| Formula | Symmetry | Theory | Electrons per atom (filled shells, Tl 6s) | Band centre from the valence band top (filled shells, Tl 6s) [eV] | Electrons per atom (filled shells, Tl 6p) | Electrons per atom (filled shells, Hg 5d) | Band centre from the valence band top (filled shells, Hg 5d) [eV] | Electrons per atom (filled shells, Pd 4d) |
|---|---|---|---|---|---|---|---|---|
| monoclinic Tl2Hg2PdCl8 | C2/m, monoclinic | r2SCAN+rVV10 | 2.0 | -3.22 | 0.8 | 9.9 | -6.28 | 8.8 |